DFT results

Ti₁₀Si₇ in P3̄1m, #162, point defect V_Ti× (site 2 of 3), 34-atom simulation cell; hybrid DFT (HSE06); DOS within ~0.4 eV of E_F 0.528 states/eV per atom